Simulation summary

Calculations on cyclo[CH2CH2CH2CH2CH2CH] adsorbed on Rh(211) with rev-vdW-DF2 (remark: this method missed its lab check) yield a formation energy with CH4(g) and H2(g) as reference states of 3.41 eV.
Calculations on CCCHCHC(C)CC adsorbed on Ru(10-15) with RPBE//rev-vdW-DF2 (remark: the same calculation in rev-vdW-DF2 missed its lab check) yield a formation energy with CH4(g) and H2(g) as reference states of 11.22 eV.
Calculations on CHC(O)CC(C)O adsorbed on the Mo(321) surface with rev-vdW-DF2 (remark: this method missed its lab check) yield a formation energy taking CH4(g), H2O(g) and H2(g) as reference states of 3.51 eV.
Calculations on SiFN(CH3)2/TaSi2(10-12) (Si-terminated) with r2SCAN+rVV10//rev-vdW-DF2 (remark: the same calculation in rev-vdW-DF2 missed its lab check) yield a formation energy against CH4(g), NH3(g), SiH4(g), HF(g) and H2(g) of -0.88 eV.
Calculations on V_N near the Si4O5N2/Si(001) interface (3.4 Å into the amorphous Si4O5N2 from interface 1, at a site bonded to 3 Si, Fermi level at the VBM of Si, against N2 molecules) with r2SCAN (remark: one site in one model; the defect moves or rebonds away from this site; includes a wider rearrangement of the stack; not checked against measurements) yield a formation energy of the defect with charge q = +1 of 2.88 eV.
With rev-vdW-DF2, we obtain for cyclo[CH(SiH2)CHCHCHCH] adsorbed on Si/Ti-terminated C54-TiSi2(131) (axes a < b < c) (remark: this method missed its lab check; an adsorbate has partly split; some starts fell apart, so it may be short-lived) a formation energy taking SiH4(g), CH4(g) and H2(g) as reference states of 3.77 eV.
With r2SCAN+rVV10//rev-vdW-DF2, we obtain for Al(CH3)F adsorbed on Al/Ir-terminated IrAl(110) (remark: the same calculation in rev-vdW-DF2 missed its lab check) an energy of formation from Al(s), CH4(g), HF(g) and H2(g) of -2.95 eV.
With RPBE//rev-vdW-DF2, we obtain for CH3C(C)CH adsorbed on the Ni(111) surface (remark: the same calculation in rev-vdW-DF2 missed its lab check) a formation energy with CH4(g) and H2(g) as reference states of 5.37 eV.
Calculations on CCH2CH2CCCH2CHC adsorbed on the Ir(111) surface with optB88-vdW//rev-vdW-DF2 (remark: the same calculation in rev-vdW-DF2 missed its lab check) yield a formation energy with CH4(g) and H2(g) as reference states of 6.43 eV.
Calculations on c-[CCHCHCHCH] adsorbed on NiSi2(111) with Si termination with r2SCAN+rVV10//rev-vdW-DF2 (remark: the same calculation in rev-vdW-DF2 missed its lab check) yield a formation energy with CH4(g) and H2(g) as reference states of 6.20 eV.
Calculations on the fluorine-on-oxygen substitutional defect in InGaZnO4 (amorphous, low density, 4.75 g/cm³) (at an O site originally bonded to Ga at 1.88 Å, Zn at 2.01 Å, In at 2.26 Å, In at 2.45 Å, Fermi level at the conduction band minimum, against ½F2 and ½O2) with HISS (remark: a learned potential made the glass; not checked against measurements; one site in one model) yield a formation energy at charge +1 of -0.40 eV and a formation energy at charge -1 of -0.70 eV.
With DD-PBE0, we obtain for F_i in a-Ga2O3 (at a site where it rests at charge -1 as a fluoride ion, with F bonded to Ga at 1.83 Å, Ga at 2.23 Å, Fermi level at the conduction band minimum, against ½F2) (remark: a learned potential made the glass; not checked against measurements; one site in one model) a formation energy at charge -1 of -4.61 eV.
Calculations on WO(CH3)F3 adsorbed on the W(110) surface with RPBE//rev-vdW-DF2 (remark: the same calculation in rev-vdW-DF2 missed its lab check; some starts fell apart, so it may be short-lived) yield a reaction energy of formation from solid tungsten and the gases CH4, HF, H2O and H2 of -1.93 eV.
Calculations on a defect of charge +2 consisting of holes self-trapped as a peroxide in an amorphous oxide of indium, gallium and zinc in the atomic ratio 2:1:2 (mean over sites at the top of the valence band, Fermi level at the conduction band minimum, against the perfect film) with DD-PBE0 (remark: a learned potential made the glass; not checked against measurements, and a related check on crystals missed) yield a formation energy at charge +2 of 3.76 eV.
With RPBE//rev-vdW-DF2, we obtain for CH3O* on tetragonal MoSi2(110) (Mo/Si termination) (remark: the same calculation in rev-vdW-DF2 missed its lab check) a formation energy taking CH4(g), H2O(g) and H2(g) as reference states of 0.85 eV.
With HSE06, we obtain for amorphous indium gallium zinc oxide (In:Ga:Zn = 2:1:1 in atomic ratio) with interstitial oxygen (at a site where it rests at charge 0 as a peroxide ion, with O bonded to In at 2.12 Å, In at 2.22 Å, and O bonded to Zn at 2.01 Å, In at 2.16 Å, Fermi level at the conduction band minimum, against ½O2) (remark: a learned potential made the glass; not checked against measurements, and a related check on crystals missed; a single hole may be bound too weakly; one site in one model) a formation energy at charge -1 of 0.82 eV.
With HSE06 (relaxed in HSE06), we obtain for one F atom replacing one O atom in amorphous In-Ga-Zn oxide (In:Ga:Zn atomic ratio 2:1:3) (at an O site originally bonded to Zn at 1.85 Å, Zn at 2.10 Å, In at 2.15 Å, Fermi level at the conduction band minimum, against ½F2 and ½O2) (remark: a learned potential made the glass; not checked against measurements; one site in one model; includes a lasting rearrangement of the glass) a formation energy at charge -1 of 0.46 eV.
With HSE06 (relaxed in HSE06), we obtain for one N atom replacing one O atom in amorphous In-Ga-Zn oxide (In:Ga:Zn atomic ratio 5:1:3) (at an O site originally bonded to Zn at 2.10 Å, In at 2.10 Å, In at 2.12 Å, In at 2.33 Å, Fermi level at the conduction band minimum, against ½N2 and ½O2) (remark: a learned potential made the glass; not checked against measurements, and a related check on crystals missed; one site in one model) a formation energy at charge +1 of 5.98 eV, a formation energy at charge 0 of 5.02 eV and a formation energy at charge -1 of 4.03 eV.
With rev-vdW-DF2, we obtain for HCO on Ni/Si-terminated NiSi(111) (remark: this method missed its lab check) a formation energy taking CH4(g), H2O(g) and H2(g) as reference states of 0.62 eV.
With HISS, we obtain for self-trapped holes (a peroxide at charge +2) in amorphous In-Zn oxide (In:Zn = 1:1) (on atoms within a few Å of an O site at the top of the valence band, originally bonded to Zn at 2.00 Å, In at 2.09 Å, Zn at 2.09 Å, In at 2.17 Å, Fermi level at the conduction band minimum, against the perfect film) (remark: a learned potential made the glass; not checked against measurements, and a related check on crystals missed; one site in one model) a formation energy at charge +2 of 2.59 eV.
With RPBE//rev-vdW-DF2, we obtain for CH3CH(C)NC(CH3)O adsorbed on Co(0001) (remark: the same calculation in rev-vdW-DF2 missed its lab check) a formation energy relative to CH4(g), NH3(g), H2O(g) and H2(g) of 6.99 eV.
Calculations on CH2C(O)CHC(CH2)O adsorbed on the Pt(111) surface with rev-vdW-DF2 (remark: this method missed its lab check) yield a formation energy taking CH4(g), H2O(g) and H2(g) as reference states of 5.42 eV.
Calculations on Si2 on Al/Sc-terminated Al3Sc(111) with rev-vdW-DF2 (remark: this method missed its lab check) yield a formation energy with SiH4(g) and H2(g) as reference states of -0.15 eV.
With optB88-vdW//rev-vdW-DF2, we obtain for CH3NCH adsorbed on Si-terminated IrSi(011) (axes b < a < c) (remark: the same calculation in rev-vdW-DF2 missed its lab check) a formation energy taking CH4(g), NH3(g) and H2(g) as reference states of 1.47 eV.